DFT results

According to r2SCAN+rVV10 with HSE06 band edges, hexagonal WN(0001) on orthorhombic PbO(100) (remark: this method failed a lab check: a barrier's change between two metals on one substrate) has an Ec − EF at the interface of 0.610 eV and an EF − Ev at the interface of 2.29 eV.
According to r2SCAN+rVV10, cubic YZn(100) on top of rhombohedral LiCoO2(10-14) has a shortest interatomic distance across the interface of 2.18 angstrom and an interface dipole of -0.411 eV.
According to r2SCAN, GaGe3Ti2 (C222, orthorhombic) (partner: Ru(0001), face: (0 1 0)) has an adhesion work on the Ru(0001) surface (r2SCAN meta-GGA) of 3.88 J/m2.
At the HSE06 with spin–orbit coupling level, a ZnTe/AlSb heterostructure, strained to AlSb (110) (remark: this method failed a lab check: barrier for electrons) shows an Ec(AlSb) - Ec(ZnTe) of 0.0762 eV.
According to HSE06 with r2SCAN's spin-orbit shift, the 2D heterostructure MoO3/SnS2 has a theoretical energy gap of SnS2 of 2.46 eV and a theoretical energy gap of MoO3 of 3.04 eV.
According to r2SCAN+rVV10, monoclinic CoGe(110) on top of monoclinic ZrS3(001) has a shortest interatomic distance across the interface of 2.10 angstrom and an interface dipole of 0.00699 eV.
At the r2SCAN+rVV10 level, tetragonal AgAlSe2(101) on top of cuprite Cu2O(110) shows a work of separation W_sep of 0.923 J/m2, a shortest interatomic distance across the interface of 1.79 angstrom and an interface dipole of 0.101 eV.
According to r2SCAN+rVV10 with HSE06 band edges, cubic TiN(100) on cubic BaZrO3(100), coincidence cell 2 (remark: this method failed a lab check: a barrier's change between two metals on one substrate) has an Ec − EF at the interface of 0.390 eV and an EF − Ev at the interface of 4.29 eV.
According to r2SCAN+rVV10, F-43m AlP(110) on I4/mmm Ba2ZnN2(001) has a work of separation W_sep of 0.831 J/m2, a shortest interatomic distance across the interface of 1.80 angstrom and an interface dipole of 2.58 eV.
At the r2SCAN+rVV10 level, tetragonal MnIr(110) on top of tetragonal VNi3(101) shows a work of separation W_sep of 5.25 J/m2, a shortest interatomic distance across the interface of 2.24 angstrom and a work function difference (MnIr minus VNi3) of 0.0889 eV.
At the r2SCAN+rVV10 with HSE06 band edges level, a cubic BaTe(100)/cubic CaO(100) heterostructure shows an Ev(BaTe) - Ev(CaO) of 1.65 eV and an Ec(BaTe) - Ec(CaO) of -1.62 eV.
At the r2SCAN+rVV10 level, C15 PrMg2(111) on top of hexagonal PtSn(10-10) shows a work of separation W_sep of 2.47 J/m2, a shortest interatomic distance across the interface of 2.74 angstrom and a work function difference (PrMg2 minus PtSn) of -1.27 eV.